Calculated properties

We ran r²SCAN on AgMnSe₂ (R3m, #160) and found that its E(lowest non-FM order) − E(FM) is 40 meV per magnetic atom.
We ran r²SCAN on niobium subnitride (Pnnm, #58) and found that its theoretical density is 8.22 g cm⁻³, its cohesive energy of the solid is 6.90 eV/atom and its Fermi-level density of states is 0.455 per eV per atom. In experiments on Nb2N (β, hexagonal close-packed, P63/mmc), the density is 8.32 g/cm³.
We ran r2SCAN+rVV10 on O₆Se₂Te (P2₁, #4) and found that its theoretical density is 4.80 g cm⁻³, its E_hull (compound itself excluded from the hull) is 17 meV per atom and its cohesive energy of the solid is 3.65 eV/atom.
We ran anisotropic Eliashberg theory in r2SCAN on B₄La₂PdRh₅ (Pmmm, #47) (spin-orbit: if heavy) and found that its anisotropic Migdal–Eliashberg critical temperature T_c (r²SCAN, SOC-corrected where applicable) is 2.8 K.
We ran r²SCAN on PdPtS₂ (P4₂/m, #84) and found that its mean atomic volume is 17.3 Å³/atom.
We ran derived from AMSET without the carriers' screening of phonons (r2SCAN's bands fitted to HSE06's, with spin-orbit coupling), and from the phonons' Boltzmann equation (r2SCAN+rVV10) on As2Te2Se (P21) (temperature: 300) and found that its peak n-type ZT at 600 K with the lattice thermal conductivity scaled from 300 K is 2.01.
When Be₂C₂Si (P6₃mc, #186) is calculated with HSE, the computed direct band gap is 2.84 eV.
When SiTe₄ (P-4, #81) is calculated with r2SCAN+rVV10, the compression modulus is 18 GPa.
We ran Meep, on r2SCAN with the gap of HSE06 on GaLi₆N₄Sc (I2₁3, #199) and found that its WGP extinction ratio at 193 nm is 33.7 dB and its pass-axis transmittance of the wire grid at 193 nm is 24 %.
When GeHfPt (Pnma, #62) is calculated with r²SCAN, the net spin moment is 0.00 μ_B/atom.
When the Au₂Hg (100) surface (Immm, #71) is calculated with r2SCAN+rVV10, the specific surface energy is 0.87 J m⁻².
We ran r2SCAN+rVV10, averaged at 300 K on AgAlSTe (Cc, #9) and found that its average effective mass of holes is 0.67 m_e.
We ran r²SCAN on CuAl2 (Immm) and found that its theoretical density is 4.57 g cm⁻³, its E_hull (compound itself excluded from the hull) is 151 meV per atom, its cohesive energy of the solid is 3.75 eV/atom and its Fermi-level density of states is 0.34 per eV per atom. When CuAl2 (I4/mcm) is measured, the density is 4.35 g/cm³.
When CaCeN2 (R-3m) is calculated with r²SCAN, the formation energy is -1.52 eV/atom.
We ran HSE on Rb4Zn7Pb6Sb10 (R3c) and found that its computed direct band gap is 0.73 eV, its theoretical density is 6.19 g cm⁻³ and its E_hull (compound itself excluded from the hull) is 35 meV per atom.
When K₂MgTe₂ (Cmc2₁, #36) is calculated with r2SCAN+rVV10, the formation energy is -1.20 eV/atom.
When C₄Na (C2/m, #12) is calculated with r2SCAN+rVV10, the theoretical density is 1.47 g cm⁻³, the cohesive energy of the solid is 6.36 eV/atom and the Fermi-level density of states is 0.218 per eV per atom.
We ran r²SCAN on ZnGaPS (Pmm2) and found that its theoretical density is 4.10 g cm⁻³, its E_hull (compound itself excluded from the hull) is 87 meV per atom and its cohesive energy of the solid is 3.33 eV/atom.
We ran HSE06+D3 on BeTe₂Zn (I-42d, #122) and found that its computed band-gap energy is 2.68 eV.
We ran r²SCAN on the (11-26) surface of Ge2Te3 (R-3m) and found that its work function is 4.93 eV.
We ran r2SCAN+U on Hg₂Ni₃O₈Te (P4₃32, #212) and found that its mean atomic volume is 12.4 Å³/atom.
When the (111) surface of InAlTe2 (I-42d) is calculated with r2SCAN+rVV10 (remark: perhaps lowered by a distortion), the specific surface energy is 0.38 J m⁻².
We ran r²SCAN on K₄O₅Te (I4, #79) (remark: or more) and found that its smallest principal effective mass of holes is 50.00 m_e and its highest hole effective mass in any crystal direction is 50 m_e.
When H₃NiSr (P6₃/mmc, #194) is calculated with r²SCAN, the compression modulus is 64 GPa.